| Formula | Space group | System | Theory | Remark | Defect formation enthalpy ΔHf [eV] |
|---|---|---|---|---|---|
| Nb3WSe8 | - | neutral selenium vacancy (site 3 of 4) in a sheet, 36-atom cell, chemical potentials of the pure elements | PBEsol | - | 2.12 |
| PtZn7 | Fm-3m, no. 225 | neutral carbon interstitial, 32-atom simulation cell, Zn-rich chemical potentials | r2SCAN+rVV10 | - | 3.03 |
| Cd2Zn5S6Se | R3m, no. 160 | neutral cadmium on the zinc site (site 1 of 5), 42-atom cell, chemical potentials of the pure elements | HSE06 | doubtful: it includes the strain energy of another functional's geometry | 0.44 |
| TiTa2Nb3Ru6 | I4mm, no. 107 | neutral tantalum vacancy (next to 1 Nb, 8 Ru, 4 Ta and 1 Ti), 24-atom cell, chemical potentials of the pure elements | r²SCAN | - | 2.11 |
| Rh4Sn3Sb | Pm, no. 6 | neutral boron interstitial, 32-atom cell, chemical potentials of the pure elements | HSE06 | doubtful: it includes the strain energy of another functional's geometry | 0.52 |
| Sc5Ir3 | P-1 | neutral H interstitial, 32-atom cell, Sc-rich | HSE06 | doubtful: it includes the strain energy of another functional's geometry | -0.46 |
| Fe2IrCo2NiGa2 | P-4m2 | neutral Ni-on-Ga antisite, 32-atom cell, from the pure elements | r²SCAN | doubtful: it includes the strain energy of another functional's geometry | 0.70 |
| Sr3Au4Al2 | C2/m, no. 12 | neutral strontium self-interstitial, 27-atom cell, chemical potentials of the pure elements | BEEF-vdW | doubtful: it includes the strain energy of another functional's geometry | 2.11 |
| Ca3InN3 | Cmcm, no. 63 | neutral nitrogen self-interstitial, 28-atom cell, chemical potentials of the pure elements | HSE06 | doubtful: it includes the strain energy of another functional's geometry | 1.25 |
| Sc2Pt2Ga3Al | Cm | neutral Sc vacancy (next to 3 Al, 7 Ga and 3 Pt), 32-atom cell, from the pure elements | PBEsol | - | 3.40 |
| YCd2SbO6 | R3, no. 146 | neutral cadmium vacancy (site 2 of 2), 40-atom cell, chemical potentials of the pure elements | r2SCAN+D3(BJ)-ATM | doubtful: it includes the strain energy of another functional's geometry | 5.81 |
| Ru3CoNi2Al6 | I4/mmm | neutral Ru-on-Al antisite (8-fold site), 24-atom cell, from the pure elements | PBEsol | - | 2.83 |
| ScInN2 | P-4m2, no. 115 | neutral scandium vacancy, 32-atom cell, chemical potentials of the pure elements | PBEsol | - | 10.18 |
| ScCoZn | P31m, no. 157 | neutral hydrogen interstitial, 27-atom cell, chemical potentials of the pure elements | r²SCAN | - | -0.63 |
| In5N2PAs2 | Imm2, no. 44 | neutral indium vacancy (next to 2 As and 2 P), 30-atom cell, chemical potentials of the pure elements | r²SCAN | - | 3.56 |
| HfZr3Se8 | R-3m | neutral Zr interstitial, 24-atom cell, from the pure elements | r2SCAN+D3(BJ) | - | -1.63 |